With r2SCAN molecular dynamics, we obtain for one impact of a neutral 50 eV Kr atom on clean Si(100) (p(2×2), buckled dimers) (normally incident, aimed 1.79 Å from a top-layer Si atom and 0.84 Å from one 1.4 Å deep, substrate temperature 0 K, depths relative to the highest substrate atom, negative above it) (remark: one trajectory, not a mean) a gain in potential energy (at 38.1 fs) of 12.73 eV, a gain in potential energy (at 39.6 fs) of 12.96 eV, a gain in potential energy (at 116.7 fs) of 31.86 eV, a gain in potential energy (at 314.7 fs) of 29.52 eV, a gain in potential energy (at 524.7 fs) of 25.49 eV and a gain in potential energy (at 704.7 fs) of 18.68 eV.